Simulation summary

Formula & Symmetry & System & measured & Method & Remark & Result \\
\hline
rhombohedral CaZnO$_{2}$ & R3m, rhombohedral & - & - & r2SCAN meta-GGA & - & computed bandgap 2.02 eV \\
InGaSSe & P3m1 & +3% biaxial strain in the (0001) plane & - & DFT-LDA & - & computed direct band gap 0.302 eV \\
orthorhombic ordered In$_{0.5}$Al$_{0.5}$P$_{0.5}$Sb$_{0.5}$ & Pmm2, orthorhombic & +3% shear deformation between [010] and [100] & - & GW (G0W0@PBE) & - & computed direct band gap 0.573 eV \\
ZrHf3Si8 & Amm2 & - & - & DFT (PBE) & - & formation energy -0.59 eV/atom \\
trigonal PbSiP$_{2}$ & P3m1, trigonal & - & - & GW (G0W0@PBE) & - & computed direct band gap 1.444 eV \\
rhombohedral Sb$_{2}$Te$_{3}$ & R$\bar{3}$m, rhombohedral & - & - & PET-OMat-S+D3(BJ) (machine-learned potential) & - & lowest zone-centre optic mode frequency (negative when imaginary) 49.65 cm⁻¹ \\
tetragonal AlSiGeTaO$_{8}$ & I$\bar{4}$m2, tetragonal & (001)-plane biaxial strain: +1%, cell clamped out of plane & - & PET-OMat-S (machine-learned potential) & - & E(ε) − E(0) 3.215 meV/atom; ⟨σ$_{∥}$⟩ (tension positive) 4.842 GPa \\
KCu4In6 & P-6m2 & - & - & r2SCAN meta-GGA & doubtful & mean density of states in a window of roughly ±0.4 eV centred on E$_{F}$ 0.319 states/eV per atom \\
VWGe4 & Pmc21 & - & - & DFT-LDA & - & V/N 15.0 A^3/atom \\
rhombohedral ScY$_{2}$AlO$_{6}$ & R3, rhombohedral & constrained to the ScIn$_{2}$AlO$_{6}$ lattice & - & DFT (PBEsol) & - & lowest zone-centre optic mode frequency (negative when imaginary) 163.7 cm⁻¹ \\
cubic Fe & Fm$\bar{3}$m, cubic & - & Fe (ferrite (bcc), Im-3m): Young's modulus = 211 GPa (293 K, dynamic technique); Fe (α, bcc, Im-3m): shear modulus = 84 GPa & optB88-vdW & doubtful & mean density of states in a window of roughly ±0.2 eV centred on E$_{F}$ 1.714 states/eV per atom; mean magnitude of the group velocity on the Fermi surface 3.640 10⁵ m/s; Voigt–Reuss–Hill shear modulus 173.9 GPa; Hill-averaged Young's modulus 434.4 GPa; elastic stiffness constant C$_{11}$ 431.6 GPa; elastic stiffness constant C$_{12}$ 217.4 GPa \\
monoclinic MgFeF$_{5}$ & C2/c, monoclinic & - & - & PBE+U & - & computed E$_{g}$ sampled on the k-grid (possibly larger than the full-zone gap, set to 0 when less than 0.1 eV) 3.81 eV \\
monoclinic AuCu$_{3}$Sn$_{4}$ & P2/m, monoclinic & (001)-plane biaxial strain: +0.8% & - & SevenNet-0 (machine-learned potential) & - & V/N 20.5 A^3/atom \\
rhombohedral Ta$_{3}$CrVC$_{5}$ & R3m, rhombohedral & - & - & PET-OMat-S (machine-learned potential) & - & V/N 10.3 A^3/atom \\
HfSiO4 & P312 & - & HfSiO4 (hafnon (zircon structure), I41/amd): formation enthalpy = -2050.6 kJ/mol (298 K, drop solution calorimetry) & DFT (PBEsol) & - & formation energy -3.11 eV/atom \\
trigonal MnVAs$_{2}$ & P$\bar{3}$m1, trigonal & - & - & LAK & - & computed bandgap 0.00 eV \\
monoclinic ordered Hf$_{0.5}$Ti$_{0.5}$S$_{2}$ & P2/m, monoclinic & +0.75% shear deformation between [010] and [001] & - & PBE+D3(BJ) & - & E(ε) − E(0) 0.207 meV/atom; σ$_{shear}$ 0.455 GPa \\
bcc Ta & - & at 2 GPa & Ta (Im-3m) at ambient pressure: bulk modulus = 200 GPa (300 K) & revPBE & - & bulk modulus 198 GPa \\
SnSSe & - & sheet & - & DFT (PBE) & - & lowest zone-centre optic mode frequency (negative when imaginary) 63.76 cm⁻¹ \\
trigonal ordered HfS$_{0.5}$Se$_{1.5}$ & P3m1, trigonal & - & - & PBE+D3(BJ) & - & energy measured from that of the P$\bar{3}$m1 ordering with an unlike-pair fraction of 25% -0.111 meV/atom \\
trigonal Al$_{3}$AsBi$_{2}$ & P3m1, trigonal & - & - & r2SCAN meta-GGA & - & V/N 28.9 A^3/atom \\
TiW2ZrSi4 & Pmm2 & - & - & PET-MAD-S 1.6 (machine-learned potential) & doubtful: it relaxed to a cell whose proportions differ from the given one's by over 8% & bulk modulus 142 GPa \\
monoclinic Sr$_{2}$ScTaO$_{6}$ & C2/c, monoclinic & (001)-plane biaxial strain: +1.5% & - & DFT (PBEsol) & - & lowest zone-centre optic mode frequency (negative when imaginary) -51.74 cm⁻¹ \\
C15 CaAl$_{2}$ & - & - & - & DFT (PBEsol) & - & ν$_{H}$ 0.197; v$_{L}$ (polycrystal) 6.926 km/s; transverse wave speed c$_{T}$ in a polycrystalline solid 4.254 km/s; Debye characteristic temperature from elastic data 507.2 K \\
rhombohedral PtNi$_{3}$Si$_{4}$ & R3, rhombohedral & uniaxial strain ε = +0.8% along [0001] & - & DFT-LDA & - & lattice parameter a 6.448 Å; c 7.894 Å; crystallographic density D$_{x}$ 8.474 g/cc; mean nearest-neighbour distance 2.347 Å; minimum first-shell distance around Si 2.325 Å; maximum first-shell Si–neighbour separation r$_{max}$ 2.987 Å \\
rhombohedral LiBiO$_{3}$ & R$\bar{3}$c, rhombohedral & constrained to the LiNbO$_{3}$ lattice & unstrained LiBiO3 (Pccn): optical gap = 1.63 eV (diffuse reflectance) & HSE06@PBE & - & computed direct band gap 2.341 eV \\
rock-salt TiC & - & at 5 GPa & - & rSCAN & - & mean density of states in a window of roughly ±0.2 eV centred on E$_{F}$ 0.129 states/eV per atom \\
tetragonal PtNi$_{2}$ & I4/mmm, tetragonal & - & - & r2SCAN meta-GGA & - & total magnetic moment per atom 0.62 μB/atom \\
cubic Mg$_{2}$PtPd & Fm$\bar{3}$m, cubic & - & - & r2SCAN meta-GGA & - & lattice parameter a 6.284 Å; crystallographic density D$_{x}$ 9.370 g/cc; mean nearest-neighbour distance 2.721 Å; minimum first-shell distance around Pt 2.721 Å; maximum first-shell Pt–neighbour separation r$_{max}$ 2.721 Å \\
diamond (C) & - & (001)-plane biaxial strain: -1.5% & - & LCBOP (force field) & - & E(ε) − E(0) 9.392 meV/atom; ⟨σ$_{∥}$⟩ (tension positive) -17.93 GPa \\
WTeSe & - & sheet, under an in-plane biaxial strain of +2.25% & - & Stillinger-Weber (force field) & - & E(ε) − E(0) 13.03 meV/atom; average in-plane stress (tensile positive) 2.625 N/m \\
B2 W$_{0.5}$Mo$_{0.5}$ & Pm$\bar{3}$m, cubic & - & - & AM05 & - & mean density of states in a window of roughly ±0.2 eV centred on E$_{F}$ 0.525 states/eV per atom; mean magnitude of the group velocity on the Fermi surface 6.243 10⁵ m/s \\